With PBE+U, we obtain for Ge1 O4 Ti1 (space group No. 65) (under biaxial strain of -1% in the (100) plane) a volume of 10.3 Å^3/atom.

With PET-MAD-S 1.6 (machine-learned potential), we obtain for double perovskite LiSr$_{2}$ReO$_{6}$ (space group No. 225) (uniaxial [111] strain of +2%) a volume of 12.2 Å^3/atom.

With PET-MAD-S 1.6 (machine-learned potential), we obtain for Ru4GeSi3 (space group R3) a volume of 13.4 Å^3/atom.

Calculations on C5 Mo1 Ti2 Zr2 (space group No. 160) (under biaxial strain of +1.5% in the (0001) plane) with MACE-MPA-0 (machine-learned potential) yield a volume of 11.7 Å^3/atom.